DFT results

Q: What does r2SCAN meta-GGA give for Nb10ZnAl4 (space group P2/m, No. 10)?
A: The shear elastic modulus is 86 GPa and the Young's modulus E is 219 GPa.

Task: estimate the r2SCAN+rVV10 result for Bi2SiS4 (space group Ccce, No. 68).
Answer: shear elastic modulus 16 GPa and Young's modulus E 43 GPa

Q: What does r2SCAN+rVV10 give for CaYGaGeO6 (space group I41/a, No. 88)?
A: The shear elastic modulus is 69 GPa and the Young's modulus E is 179 GPa.

Q: What does r2SCAN+U give for Ni11V8O32 (space group P-1, No. 2)?
A: The shear elastic modulus is 65 GPa and the Young's modulus E is 168 GPa.

Task: estimate the r2SCAN meta-GGA result for Cd4Ta2O9 (space group P21/c).
Answer: shear elastic modulus 62 GPa and Young's modulus E 165 GPa

Q: What does DFT (PBEsol) give for Ta4RePt2 (space group I4/mmm, No. 139)?
A: The shear elastic modulus is 105 GPa and the Young's modulus E is 276 GPa.

Task: estimate the r2SCAN+rVV10 result for AgZnAlTe3 (space group Cm, No. 8).
Answer: shear elastic modulus 19 GPa and Young's modulus E 51 GPa

Q: What does r2SCAN meta-GGA give for CaMgB4 (space group Cmmm)?
A: The shear elastic modulus is 121 GPa and the Young's modulus E is 277 GPa.

Task: estimate the r2SCAN+rVV10 result for SrIn2P2 (space group P63/mmc, No. 194).
Answer: shear elastic modulus 38 GPa and Young's modulus E 94 GPa

Q: What does r2SCAN meta-GGA give for KCuPtS3 (space group P63/mcm, No. 193)?
A: The shear elastic modulus is 30 GPa and the Young's modulus E is 77 GPa.

Q: What does DFT-LDA give for La2NiC (space group Cmcm)?
A: The shear elastic modulus is 34 GPa and the Young's modulus E is 89 GPa.

Task: estimate the r2SCAN meta-GGA result for Ti4C3Cl (space group P63/mmc, No. 194).
Answer: shear elastic modulus 97 GPa and Young's modulus E 243 GPa

Task: estimate the r2SCAN meta-GGA result for Mg31Zn8GeO40 (space group P4/m, No. 83).
Answer: shear elastic modulus 115 GPa and Young's modulus E 282 GPa

Q: What does r2SCAN meta-GGA give for Zr3Co4Al8 (space group Fm-3m, No. 225)?
A: The shear elastic modulus is 104 GPa and the Young's modulus E is 252 GPa.

Q: What does r2SCAN meta-GGA give for RuTaO5 (space group P21/c, No. 14)?
A: The shear elastic modulus is 86 GPa and the Young's modulus E is 217 GPa.

Q: What does r2SCAN+rVV10 give for Al3SbI6 (space group P21)?
A: The shear elastic modulus is 8 GPa and the Young's modulus E is 20 GPa.